{"compound": "LaCu2", "space_group": "P6/mmm", "system": "(11-20) surface plane, slab thickness = 4.3 Å", "method": "GGA-PBE", "specific surface energy [J/m^2]": 1.35}
{"compound": "WSiC2", "space_group": "P3m1", "system": "(11-20) surface plane, slab thickness = 7.7 Å", "method": "GGA-PBE", "remark": "doubtful: it includes the strain energy of another functional's geometry", "specific surface energy [J/m^2]": 2.03}
{"compound": "PdSi", "space_group": "P4/nmm", "system": "(001) surface plane, slab thickness = 10.1 Å", "method": "GGA-PBE", "specific surface energy [J/m^2]": 0.95}
{"compound": "HfTiN2", "space_group": "P-6m2", "system": "(11-20) surface, 9.2 Å film", "method": "GGA-PBE", "specific surface energy [J/m^2]": 2.54}